formula  symmetry  case  method  surface energy per unit area [J/m²]
BaCaSb3  Pnna  (1 0 1) slab  r2SCAN+rVV10  0.5
Zr6Ru7Al16  Fm-3m  (2 1 1) slab  r2SCAN  2.1
Sr2Pt7ZnP3  I-4m2  (1 1 4) slab  r2SCAN  1.1
SrMg15Te8S8  C2  (201) surface  r2SCAN  0.5